Formula  Space group  Case  Method  Remark  Energy of substitution [eV]
Zn₃Pd₂PtMg₃  P6̄2m  Cd incorporated on the Zn sublattice, 1 in 9  HSE06  -  0.12
Mn₂SrBaO₅  P4/mmm  Zn incorporated on the Mn sublattice, 1 in 8  N12  not the ground state; doubtful: it includes the strain energy of another functional's geometry  0.11
hexagonal GeSb₄Te₇  P3̄m1  W incorporated on the Sb sublattice (site 2 of 2), 1 in 16  MACE-MPA-0 (machine-learned potential)  doubtful: it includes the strain energy of another functional's geometry  1.69
Au₆ZrMg  C2/m  Ti incorporated on the Zr sublattice, 1 in 4  PBEsol  -  0.69
CrMo₂WN₄  P6̄m2  C incorporated on the N sublattice (next to 3 Mo and 3 W), 1 in 16  r²SCAN+rVV10  -  0.55
In₃Au₃Sb  R3̄  Pb incorporated on the In sublattice, 1 in 12  r²SCAN  doubtful: it includes the strain energy of another functional's geometry  0.22
Ti4N2AsSb  P-6m2  O substituting for N, 1 in 8  MACE-MPA-0 (machine-learned potential)  -  -1.13
In6GaBi  P4/mmm  Mg substituting for In (next to 4 Ga and 8 In), 1 in 24  r²SCAN  -  -0.27
ZnTe  P6422  Au substituting for Zn, 1 in 12  PBEsol  doubtful  0.88
Al₂Ga₃BAs₆  P3m1  Hg incorporated on the Al sublattice (site 1 of 2), 1 in 6  rSCAN  doubtful: it includes the strain energy of another functional's geometry  2.29
Ta₂CuO₆  Immm  Li incorporated on the Cu sublattice (site 2 of 2), 1 in 4  MACE-MPA-0 (machine-learned potential)  -  -2.66
Al₂Ga₂As₃Sb  Cmm2  Ge incorporated on the As sublattice (site 1 of 2), 1 in 12  PBEsol  doubtful  1.19
D022 Al₃V  -  Pb incorporated on the Al sublattice (site 1 of 2), 1 in 27  PBEsol  -  2.31
Ir₂La₅O₁₂  C2/m  Sn incorporated on the Ir sublattice, 1 in 4  r²SCAN+rVV10  doubtful: it includes the strain energy of another functional's geometry  -2.88
L12 Co₃V  -  Au incorporated on the Co sublattice, 1 in 24  rev-vdW-DF2  doubtful: it includes the strain energy of another functional's geometry  1.08
Ca2Pd4SnSi3  P-4m2  Al substituting for Si (5-fold site), 1 in 12  PET-OMAD-S (machine-learned potential)  -  0.26
InPd₄PtGe  P4/mmm  Co incorporated on the Pt sublattice, 1 in 4  PET-OMat-S (machine-learned potential)  -  1.27
Hg₃Cd₄S₆Se  P1  P incorporated on the S sublattice (site 6 of 6), 1 in 12  LDA  doubtful: it includes the strain energy of another functional's geometry  1.86
AlIn₇P₂Sb₆  Pm  Hf incorporated on the In sublattice (site 3 of 7), 1 in 14  PBEsol  doubtful  0.69
orthorhombic GaLaO₃  Pnma  Y incorporated on the La sublattice, 1 in 8  HSE06  doubtful: it includes the strain energy of another functional's geometry  0.07
ordered Sn₀.₁₈₇₅Ge₀.₈₁₂₅  Cm  Al incorporated on the Sn sublattice (site 3 of 3), 1 in 6  PBEsol  -  0.10
AgSe₂O₅  P1̄  Zn incorporated on the Ag sublattice, 1 in 4  LDA  doubtful: it includes the strain energy of another functional's geometry  -2.64
Y2IrSi2  C2/m  Zn substituting for Si (next to 1 Ir, 1 Si and 7 Y), 1 in 12  r²SCAN+rVV10  -  1.11
delafossite LaCuO2  R-3m  P substituting for Cu, 1 in 8  LDA  doubtful: it includes the strain energy of another functional's geometry  -0.81
NbZr₂Hf₂N₅  I4mm  P incorporated on the N sublattice (next to 4 Hf and 2 Zr), 1 in 25  BEEF-vdW  doubtful: it includes the strain energy of another functional's geometry  3.15
TiTa2NbCo8  Cm  Hf substituting for Ta (next to 12 Co, 3 Ta and 1 Ti), 1 in 6  MACE-MPA-0 (machine-learned potential)  -  -0.39
Ga₄Pt₁₃Y₆  Im3̄m  Au incorporated on the Pt sublattice (next to 6 Y), 1 in 26  HSE06  -  1.29
Ba2CuO3  Immm  La substituting for Ba, 1 in 10  PET-OMAD-S (machine-learned potential)  -  -0.26
ordered HgS₀.₁₂₅Te₀.₈₇₅  Fmm2  Al incorporated on the Hg sublattice (site 2 of 4), 1 in 16  PBEsol  doubtful  -0.28
WTi2C2Si  P63/mmc  Sb substituting for Si, 1 in 8  AM05  doubtful: it includes the strain energy of another functional's geometry  0.74
WHfSi  Pnma  Sn incorporated on the Si sublattice, 1 in 8  PET-OMat-S (machine-learned potential)  -  2.25
ordered Mg₀.₆₂₅Zn₀.₃₇₅  P6₃/mcm  Al incorporated on the Zn sublattice, 1 in 12  HSE06  -  0.30